{"formula": "KSr2Ta3O9", "sg": "P-3m1", "xc": "r2SCAN", "absolute reflectance anisotropy between polarizations at 633 nm [points]": 1, "⟨ε_2^inter⟩ (λ = 800–2500 nm)": 0.4, "⟨σ_abs⟩/V over the 700–1350 nm band for a small sphere in H₂O [μm² per μm³]": 56.9, "⟨σ_abs⟩/V over the 400–700 nm band for a small sphere in H₂O [μm² per μm³]": 4.8}
{"formula": "Zn3Te2Se", "sg": "#9", "xc": "r2SCAN+rVV10", "bulk modulus [GPa]": 57}
{"formula": "3C-silicon carbide", "xc": "HSE06 with spin-orbit coupling where it matters, at 300 K", "hole density-of-states effective mass (HSE06) [m₀]": 2.84}
{"formula": "MgMn4Be10As10", "sg": "#12", "case": "temperature: 300", "xc": "Boltzmann equation in the hybrid HSE06", "remark": "without scattering by spins", "average lattice thermal conductivity at 300 K from the Boltzmann transport equation (HSE06) [W m⁻¹ K⁻¹]": 3.34, "LTC in the most thermally resistive direction at 300 K from the phonon Boltzmann equation at the HSE06 level [W m⁻¹ K⁻¹]": 2.85, "κ_L anisotropy (max/min) at 300 K from the HSE06 phonon BTE": 1.29}
{"formula": "IrSbTe", "sg": "#198", "case": "gap: HSE06, wavelength: 365, period: 100, width: 30, height: 150", "xc": "r2SCAN with the gap of HSE06, with independent particles", "index of refraction of the film at 365 nm": 4.45, "extinction coefficient k of the film at 365 nm": 2.72}
{"formula": "Hf7SiO16", "sg": "#216", "xc": "r2SCAN", "magnetization M [μB/atom]": 0.00}
{"formula": "Sc2MgIr2Sb2", "sg": "P-4m2", "case": "(210) surface", "xc": "r2SCAN", "specific surface energy [J/m2]": 1.11}
{"formula": "Sm3Bi4", "sg": "#129", "xc": "r2SCAN+rVV10", "theoretical density [g/cm^3]": 9.56, "energy relative to competing phases [meV/atom]": 62, "electronic DOS g(E_F) [per eV per atom]": 0.46}